the insertion channel of the gas-phase SiHCl + Sn(CH$_{3}$)$_{4}$ reaction leading to Sn(SiHClCH$_{3}$)(CH$_{3}$)$_{3}$ was studied in CCSD(T)//ωB97X-D3(BJ), where its Δ$_{r}$H(298 K) equals -225.8 kJ/mol.

the gas-phase insertion TiCl4 + SiHCl → Ti(SiHCl2)Cl3 was studied in PW6B95-D3(BJ)//ωB97X-D3(BJ) (remark: the same calculation in ωB97M-V missed its lab check on transition metals' reaction enthalpies), where its Δ$_{r}$H(298 K) equals -127.7 kJ/mol.

the gas-phase abstraction GeH4 + Br → GeH3 + HBr was studied in r2SCAN-D4//ωB97X-D3(BJ), where its Δ$_{r}$H(298 K) equals -18.4 kJ/mol.

Within CCSD(T)//ωB97X-D3(BJ), the bimolecular oxidative-addition reaction between Ru(CO)$_{3}$(g) and HF(g) producing RuHF(CO)$_{3}$(g) (remark: the same calculation in ωB97M-V missed its lab check on transition metals' reaction enthalpies) is found to have a Δ$_{r}$H(298 K) of -136.2 kJ/mol.

WCl$_{2}$F$_{4}$ + HCl → WCl$_{3}$F$_{3}$ + HF (gas-phase protonolysis) was studied in r2SCAN-D4//ωB97X-D3(BJ) (remark: the same calculation in ωB97M-V missed its lab check on transition metals' reaction enthalpies), where its Δ$_{r}$H(298 K) equals 39.5 kJ/mol.

Within PW6B95-D3(BJ)//ωB97X-D3(BJ), the gas-phase oxidative addition Pt(CH3)2(cod) + CH3CH2I → Pt(C2H5)(CH3)2(cod)I (cod: 1,5-cyclooctadiene) (remark: the same calculation in ωB97M-V missed its lab check on transition metals' reaction enthalpies) is found to have a Δ$_{r}$H(298 K) of -17.8 kJ/mol.

Within r2SCAN-D4//ωB97X-D3(BJ), the gas-phase insertion WCl5 + SiHCl → W(SiHCl2)Cl4 (remark: the same calculation in ωB97M-V missed its lab check on transition metals' reaction enthalpies; strong spin-orbit coupling is left out; the bond is only partly broken in the product) is found to have a Δ$_{r}$H(298 K) of -221.0 kJ/mol.

Within r2SCAN-D4//ωB97X-D3(BJ), the gas-phase protolysis Pt(CH3O)Cl(CO)2 + CH3OH → Pt(CH3O)2(CO)2 + HCl (remark: the same calculation in ωB97M-V missed its lab check on transition metals' reaction enthalpies) is found to have a Δ$_{r}$H(298 K) of 66.8 kJ/mol.

the gas-phase protolysis ZrCl4 + HBr → ZrBrCl3 + HCl was studied in PBE0-D3(BJ)//ωB97X-D3(BJ) (remark: the same calculation in ωB97M-V missed its lab check on transition metals' reaction enthalpies), where its Δ$_{r}$H(298 K) equals -0.4 kJ/mol.

the gas-phase abstraction WH2Cp2 + F → WHCp2 + HF was studied in ωB97M-V//ωB97X-D3(BJ) (remark: this method missed its lab check on transition metals' reaction enthalpies; strong spin-orbit coupling is left out), where its Δ$_{r}$H(298 K) equals -257.8 kJ/mol, its ΔG$_{rxn}$ (100 °C, 1 bar) equals -267.1 kJ/mol, its ΔG$_{rxn}$ (200 °C, 1 bar) equals -269.3 kJ/mol, its ΔG$_{rxn}$ (300 °C, 1 bar) equals -271.5 kJ/mol and its ΔG$_{rxn}$ (400 °C, 1 bar) equals -273.6 kJ/mol.

the abstraction Ta(CH$_{3}$O)$_{5}$(g) + NH$_{2}$(g) → Ta(CH$_{3}$O)$_{4}$(HCHO)(g) + NH$_{3}$(g) was studied in PW6B95-D3(BJ)//ωB97X-D3(BJ) (remark: the same calculation in ωB97M-V missed its lab check on transition metals' reaction enthalpies), where its Δ$_{r}$H(298 K) equals -59.8 kJ/mol.

Within PW6B95-D3(BJ)//ωB97X-D3(BJ), the gas-phase formation of NbH$_{3}$F$_{2}$ and SiH$_{3}$F from NbH$_{2}$F$_{3}$ and SiH$_{4}$ via ligand exchange (remark: not checked against measurements) is found to have a Δ$_{r}$H(298 K) of 4.5 kJ/mol.

the gas-phase ligand exchange Ir(EtCp)(CO)2 + AlCl3 → IrCl(CO)2 + Al(EtCp)Cl2 was studied in ωB97M-V//ωB97X-D3(BJ) (remark: not checked against measurements), where its Δ$_{r}$H(298 K) equals 153.4 kJ/mol, its ΔG$_{rxn}$ (100 °C, 1 bar) equals 146.3 kJ/mol, its ΔG$_{rxn}$ (200 °C, 1 bar) equals 144.4 kJ/mol, its ΔG$_{rxn}$ (300 °C, 1 bar) equals 142.6 kJ/mol and its ΔG$_{rxn}$ (400 °C, 1 bar) equals 140.7 kJ/mol.

Within r2SCAN-D4//ωB97X-D3(BJ), the gas-phase ligand exchange RuCl4 + AlH(CH3)2 → RuHCl3 + Al(CH3)2Cl (remark: not checked against measurements; a ground state's spin is unsure) is found to have a Δ$_{r}$H(298 K) of -145.9 kJ/mol.

Within PBE0-D3(BJ)//ωB97X-D3(BJ), the gas-phase ligand exchange Nb((CH3)3CN)(N(CH3)2)3 + Zn(C2H5)2 → Nb((CH3)3CN)(N(CH3)2)2(C2H5) + Zn(N(CH3)2)(C2H5) (remark: not checked against measurements) is found to have a Δ$_{r}$H(298 K) of 61.2 kJ/mol.

Within r2SCAN-D4//ωB97X-D3(BJ), the gas-phase abstraction Pt(CH3)2(cod) + NH2 → Pt(cyclo[CH2CH2CHCHCH2CHCHCH])(CH3)2 + NH3 (cod: 1,5-cyclooctadiene) (remark: the same calculation in ωB97M-V missed its lab check on transition metals' reaction enthalpies) is found to have a Δ$_{r}$H(298 K) of -79.5 kJ/mol.